With r2SCAN+rVV10 with PBEsol's Born charges and ε∞, we obtain for a B1-MgO/B1-BeO (110) superlattice (2 and 1 cation planes in turn, stress-free, space group P21/m, pseudocubic axes a ≤ b, single domain at 0 K and fixed strain) (remark: not checked against measurements; r2SCAN+rVV10 misses the rise in permittivity seen in real (Be,Mg)O films) a static relative permittivity ε_r (lowest principal value) of 7.48, a middle eigenvalue of ε_static of 8.21 and a max. principal static k-value of 10.9.
Calculations on a Ga atom (with a share of the trapped electrons; neighbours O at 1.86, 1.90 and 1.98 Å; nearest metal Ga at 2.40 Å; 2.73 Å from the defect) at interstitial H (charge -1; as a hydroxyl; nearest metals Ga at 2.5 Å, Ga at 2.5 Å, Ga at 2.6 Å, Ga at 2.7 Å and Ga at 2.7 Å) in Ga2O3 (amorphous) with LAK on r2SCAN geometries (remark: such values missed their lab check; a learned potential made the glass; metals trap two of the electrons, and in HSE06 such forms are almost never as stable as charge +1; includes a lasting rearrangement of the glass) yield a ⁷¹Ga C_Q of -33.2 MHz and an asymmetry parameter η of the electric field gradient tensor of 0.67.
With r²SCAN, we obtain for Ca2N in R-3m (r2SCAN structure) (remark: without dispersion, so weakly bound layers or chains may lie too far apart) an average Fermi velocity of 5.28 ×10⁵ m/s.
With scalar-relativistic r2SCAN, we obtain for an isolated O⁰–P⁰ atom pair (Φ = V/V_C, with V_C the bare-nucleus Coulomb repulsion, lowest electronic state found) (remark: not checked against measurements) a screening function of the repulsive pair potential at 0.35 Å of 0.167, a screening function of the repulsive pair potential at 0.4 Å of 0.135, a screening function of the repulsive pair potential at 0.45 Å of 0.111, a screening function of the repulsive pair potential at 0.5 Å of 0.0930, a screening function of the repulsive pair potential at 0.6 Å of 0.0682 and a screening function of the repulsive pair potential at 0.7 Å of 0.0496.
With ωB97M-V//ωB97X-D3(BJ), we obtain for the gas-phase ion-pair formation e⁻ + Si(vinyl)F2 → Si(vinyl)F⁺ + F⁻ + e⁻ (remark: not checked against measurements) a 0 K thermochemical limit for the reaction of 10.28 eV.
With r2SCAN+rVV10, we obtain for the reaction MoCl5 → MoCl4* + Cl* at a full inhibitor layer of acetylacetone (enol) (bound by Hacac → C5H7O2* + ½ H2; 2.7 per nm²), less one molecule per cell, on clean (110) facet of W (1.48 nm² periodic slab model) (remark: not checked against measurements; from a constrained structure, not a true saddle; other bonds change too) a ΔE‡ relative to the separated reactants of -6.39 eV, a transition-state energy relative to the adsorbed state of 0.38 eV and a change in transition-state energy on inhibition, inhibited minus uninhibited, most favourable site on each surface of 0.37 eV.
Calculations on the gas-phase dissociation Htfac⁻ → CF3C(OH)CHC(O)CH2⁻ (rearranged) + H (parent molecule: trifluoroacetylacetone (enol)) with ωB97M-V//ωB97X-D3(BJ) (remark: not checked against measurements) yield a 0 K dissociation energy of 1.89 eV.
With B2GP-PLYP-D3(BJ)//ωB97X-D3(BJ), we obtain for gaseous Sn(allyl) (name: (allyl)tin) (remark: not checked against measurements) an IE_v of 6.37 eV, an adiabatic ionisation energy of 6.34 eV, a vertical EA of 0.34 eV, an EA_ad (rearranged anion structure) of 0.65 eV and a vertical detachment energy of the isomerized anion of 1.08 eV.
Calculations on FC6H4NH2 adsorbed on clean (111) facet of Cu (0.88 nm² periodic slab model) with RPBE//r2SCAN+rVV10 (remark: not checked against measurements) yield a molecular adsorption energy (negative if bound) of 0.42 eV.
Calculations on an O atom (bonded to 3 In and 1 Zn; 3.17 Å from the defect) at an O vacancy (charge 0; the missing O was bonded to 3 In and 1 Zn; nearest metals In at 1.8 Å, In at 2.0 Å, Zn at 2.1 Å, In at 2.6 Å and Ga at 3.3 Å) in amorphous mixed oxide of indium, gallium and zinc in the atomic proportions 2:1:1 with r²SCAN (remark: not checked against measurements; a learned potential made the glass; with the core hole its sign may differ) yield an initial-state O 1s core-level shift (CLS) from the mean O binding energy in the defect-free film of -0.06 eV and an initial-state oxygen 1s core-electron binding energy minus that of the same atom without the defect of -0.17 eV.
With PBEsol on r2SCAN geometries, we obtain for amorphous W39Si23N38 with an W vacancy (average over sites) (remark: not checked against measurements; a learned potential made the glass; sites were chosen for an easy hop of the host's atom) an E_form with bulk W as the reference of 1.41 eV.
With r2SCAN+rVV10, we obtain for polar orthorhombic (Pca21) HfO2 with V on 6.25% of the cation sites and N on 3.12% of the anion sites (stress-free, one quasi-random Hf30V2O62N2 cell) (remark: not checked against measurements) a mean electronic dielectric constant of 4.95.
With HSE06 ΔSCF on r2SCAN+rVV10 geometries, we obtain for a C atom (bonded to 2 H, C and S) of intact adsorbed EtSH on bare GaAs(110) surface (at a coverage of 0.74/nm²) (remark: not checked against measurements; less sure, as electrons probably drifted into a level that the hole pulls down) a core-level C 1s binding-energy shift (relative to C bonded to 2 H, C and S in gaseous EtSH) of -0.73 eV.
With r²SCAN, we obtain for a Zn atom (bonded to 4 O; to 5 O without the defect; 3.34 Å from the defect) at interstitial H (charge +1; as a hydroxyl; nearest metals In at 2.6 Å, In at 2.6 Å, In at 3.0 Å, Ga at 3.0 Å and Zn at 3.3 Å) in low-density amorphous InGaZnO4 (4.75 g/cm³) (remark: such values missed their lab check; a learned potential made the glass) a zinc-67 quadrupolar coupling C_Q of -14.5 MHz and an asymmetry parameter η of the electric field gradient tensor of 0.77.
Calculations on a N–H defect pair (N_{C}–H_{i}) in 4H-silicon carbide (4H polytype, charge +1, spin 1/2, on the quasi-cubic site of C, about Cs symmetry, nucleus: Si with 4 C at 1.88 to 1.91 Å and 1 H at 2.00 Å, 2.0 Å from the atom with the most spin) with DD-PBE0 on HSE06 geometries (remark: this charge is never the stable one; the isotropic part lacks core polarization) yield a Fermi-contact hyperfine coupling a for silicon-29 of -45.8 MHz and a ²⁹Si dipolar hyperfine coupling T (A∥ = a_iso + 2T) of 0.41 MHz.
With ωB97M-V without VV10//ωB97X-D3(BJ), we obtain for gaseous MoOCl(NEtMe) (name: chloro(ethylmethylamido)oxomolybdenum) (remark: not checked against measurements; a ground state's spin is unsure) an isotropic static electronic polarizability of 15.8 Å³.
Calculations on gaseous InMe2(nBu) (name: butyldimethylindium) with r2SCAN-D4//ωB97X-D3(BJ) (remark: not checked against measurements) yield an IE_v of 8.15 eV, an adiabatic ionisation energy of 7.19 eV, an adiabatic EA of 0.37 eV and an anion VDE of 1.06 eV.
Calculations on F in the Σ11 (113) symmetric grain boundary with a [1-10] tilt axis in bcc Mo (1.01 at/nm² of solute) with GGA-PBEsol (remark: the same calculation in r2SCAN missed its lab check) yield an E_seg at the most stable site (reference: most stable site in bulk Mo, negative = bound) of -2.60 eV.
With ωB97M-V/SMD//B3LYP-D4, we obtain for the aqueous cleavage of the Si-H bond of SiH(SiH3)2-H (a cluster model of silicon) by HF2⁻ with NH4⁺ (3 further explicit waters, etchant at 1 mol/L, its parts already together, associative path) (remark: this method missed its lab check; the change with temperature is unreliable) an activation free energy at 80 °C (largest rise from the reactants or any earlier minimum) of 92.7 kJ/mol and a log10(k_Eyring/s⁻¹) per bond at 80 °C with 1 mol/L pre-associated etchant of -0.8.
Calculations on Pca2₁ HfO2 with 12.5% Yb on cation sites, compensated by vacancies on 3.12% of O sites (zero external stress, single Hf28Yb4O62 SQS cell, concerted ferroelectric switching by O migration across the cation layers via Pbcm) with r²SCAN (remark: not checked against measurements) yield a polarisation switching barrier of 191.9 meV per formula unit, an E_reversed − E_initial (dopants fixed in place) of 18.6 meV per formula unit and a spontaneous polarization P_s (half the switched charge along c) of 70.4 μC cm⁻².
With PBE0-D3(BJ), we obtain for gaseous SEt a R(S-C), central atom-ligand of 1.788 Å, an IAO partial charge of the central S atom of 0.00 e and a Q_Bader of the central S of -0.04 e.
Calculations on an O atom (bonded to 2 In and 2 Zn; 3.31 Å from the defect) at an O vacancy (charge +2; the missing O was bonded to 2 In and 2 Zn; nearest metals Zn at 1.8 Å, In at 2.3 Å, Zn at 2.9 Å, In at 2.9 Å and Zn at 3.2 Å) in amorphous mixed oxide of indium, gallium and zinc in the atomic proportions 2:1:2 with HSE06 on r2SCAN geometries (remark: such values missed their lab check; a learned potential made the glass) yield a ¹⁷O QCC (C_Q) of -1.35 MHz.
Calculations on an O atom (bonded to 1 In and 2 Ga; to 2 In and 2 Ga without the defect; 2.54 Å from the defect) at an O vacancy (charge +2; the missing O was bonded to 4 Ga; nearest metals Ga at 2.1 Å, Ga at 2.1 Å, Ga at 2.1 Å, Ga at 2.2 Å and Ga at 3.3 Å) in amorphous In-Ga oxide (In:Ga = 1:2) with r²SCAN (remark: not checked against measurements; a learned potential made the glass; without the cell's charged background, about 0.2 eV higher per unit of positive charge; with the core hole its sign may differ) yield an initial-state O 1s core-level shift (CLS) from the mean O binding energy in the defect-free film of -0.36 eV and an initial-state oxygen 1s core-electron binding energy minus that of the same atom without the defect of -0.23 eV.
With r2SCAN+rVV10, we obtain for the reaction HF(g) → HF(surface, split or whole) on HF-adsorbed β-Si3N4(0001) (0.7 HF per nm², starting termination 6.0 F and 6.0 NH per nm²) (in-plane supercell area: 1.50 nm2) (remark: not checked against measurements) a mean ΔE_rxn from zero up to this coverage of -0.39 eV.